When a Zn atom (bonded to 4 O at 1.90 to 2.04 Å) in amorphous In-Ga-Zn oxide (In:Ga:Zn = 1:3:2) (defect-free, quenched sample 7) is calculated with LAK on r2SCAN geometries (remark: such values missed their lab check; a learned potential made the glass), the ⁶⁷Zn quadrupole coupling C_Q (eQV_zz/h) is 24.1 MHz.
We ran HSE06 on r2SCAN geometries on a Zn atom (bonded to 4 O at 1.89 to 2.09 Å) in amorphous In-Ga-Zn-O (In:Ga:Zn = 5:1:6) (undefected host, quenched structure no. 3) (remark: such values missed their lab check; a learned potential made the glass) and found that its ⁶⁷Zn quadrupole coupling C_Q (eQV_zz/h) is 21.3 MHz.